We ran r2SCAN+rVV10 on Ag3VSe2S2 (space group Cmm2) and found that its EFG tensor eigenvalue Vzz for S is -1.53 ×10²¹ V/m², its asymmetry parameter of the electric field gradient at S is 0.04, its S quadrupolar coupling magnitude is 2.57 MHz and its position of the highest-frequency peak in the sulfur NQR spectrum is 1.29 MHz.